First-principles data

Q: What does optB88-vdW give for Ga₄CdP₄Se (R3m) (-0.5% uniaxial strain along [0001])?
A: The theoretical smallest direct gap is 1.120 eV.

Task: estimate the DD-PBE0 result for geikielite (TiMgO₃) (R3̄) (-1.2% uniaxial strain along [1-100]).
Answer: theoretical smallest direct gap 5.851 eV
As measured, unstrained TiMgO3 (R-3) has a band gap of 3.7 eV (298 K).